Simulation summary

Crystal & Space group & System & Method & Remark & Result \\
\hline
CaAlNO & Pmc21, no. 26 & - & MVS & - & hole mass (harmonic mean over directions) 1.246 m_e \\
BAl3Sb4 & R3m, no. 160 & at 1 GPa & SCAN & - & density of states within about 0.2 eV of the Fermi level 0.031 states/eV per atom \\
intermetallic NiAu3 & P4/mmm, no. 123 & -1.5% biaxial strain in the (001) plane & DFT-r2SCAN & - & volume 15.7 Å³/atom \\
ordered Mg0.2Cd0.8Te & Imm2, no. 44 & - & DFT-PBEsol & - & volume 34.0 Å³/atom \\
Na2LaBiSe2S2 & P2/m, no. 10 & - & r2SCAN+D4 & doubtful & mean electron effective mass 0.40 m_e \\
WNi & Cmcm & - & DFT-HSE06 & without LO-TO splitting & highest zone-center phonon frequency 315 cm-1 \\
intermetallic LaCuZn2 & R3m, no. 160 & - & MACE-MPA-0 (machine-learned potential) & - & bulk modulus 59 GPa \\
Ti4PN2S & P-6m2, no. 187 & - & SCAN & - & volume 12.1 Å³/atom \\